First-principles data

Crystal & Space group & Case & Theory & Remark & Result \\
\hline
AgCo$_{7}$Ta$_{4}$ & C2/m & - & LDA & - & density of electronic states g(E) within roughly 0.4 eV on either side of the Fermi level 1.334 states/eV per atom \\
Pd$_{4}$Y$_{3}$ & R$\bar{3}$ & - & LAK & - & density of electronic states g(E) within roughly 0.4 eV on either side of the Fermi level 0.495 states/eV per atom \\
HfN$_{3}$TiZr & P3m1 & (0001) biaxial strain, ε = +0.8% & r²SCAN & - & density of electronic states g(E) within roughly 0.4 eV on either side of the Fermi level 0.347 states/eV per atom; E$_{strain}$ 2.173 meV per atom; avg. in-plane stress (+ = tension) 4.023 GPa \\
delta-molybdenum mononitride & P6$_{3}$mc & - & PBE & - & density of electronic states g(E) within roughly 0.4 eV on either side of the Fermi level 0.389 states/eV per atom \\
Hf$_{2}$NbO$_{8}$Zr & P$\bar{4}$m2 & (001) biaxial strain, ε = +2.4% & r²SCAN & doubtful: the average over energy may be far from the value at the Fermi level itself, and can even change the other way & density of electronic states g(E) within roughly 0.4 eV on either side of the Fermi level 0.249 states/eV per atom \\
Hf$_{3}$P$_{8}$Si$_{3}$ & Imm2 & - & r²SCAN & - & density of electronic states g(E) within roughly 0.4 eV on either side of the Fermi level 0.276 states/eV per atom \\
Ge$_{4}$S$_{5}$Se$_{2}$Te & Cm & with the lattice vectors of Sn$_{4}$S$_{5}$TeSe$_{2}$ & PBEsol & doubtful & density of electronic states g(E) within roughly 0.4 eV on either side of the Fermi level 0.317 states/eV per atom \\
AsCo$_{8}$Sb$_{3}$ & P4mm & ferromagnetic & LDA & - & density of electronic states g(E) within roughly 0.4 eV on either side of the Fermi level 1.426 states/eV per atom; spin polarization near the Fermi level -34.98 %; maximum atom-resolved spin moment 0.997 Bohr magnetons \\
HfRe$_{2}$ & P6$_{3}$/mmc & (0001) biaxial strain, ε = +1.5% & LDA (VWN) & - & density of electronic states g(E) within roughly 0.4 eV on either side of the Fermi level 0.893 states/eV per atom \\
O$_{4}$Zn$_{3}$ & Fd$\bar{3}$m & - & RPBE & - & density of electronic states g(E) within roughly 0.4 eV on either side of the Fermi level 0.869 states/eV per atom \\
aluminum antimonide & Cmcm & - & PBEsol & - & density of electronic states g(E) within roughly 0.4 eV on either side of the Fermi level 0.323 states/eV per atom; energy relative to zinc blende 144.4 meV per atom \\
IrGa3 & P42/mnm & - & PBE & - & density of electronic states g(E) within roughly 0.4 eV on either side of the Fermi level 0.207 states/eV per atom \\
CoSb$_{2}$Ti$_{5}$ & I4/mcm & (100) biaxial strain, ε = -3% & r2SCAN+rVV10 & - & density of electronic states g(E) within roughly 0.4 eV on either side of the Fermi level 1.106 states/eV per atom \\
Hf3As4 & I-43d & - & PBE & - & density of electronic states g(E) within roughly 0.4 eV on either side of the Fermi level 0.202 states/eV per atom \\
GeBiSbTe4 & C2/m & under biaxial strain of -2.4% in the (001) plane & RPBE & doubtful: the average over energy may be far from the value at the Fermi level itself, and can even change the other way & density of electronic states g(E) within roughly 0.4 eV on either side of the Fermi level 0.444 states/eV per atom \\
Cu$_{5}$W & P6$_{3}$22 & - & LAK & - & density of electronic states g(E) within roughly 0.4 eV on either side of the Fermi level 0.584 states/eV per atom \\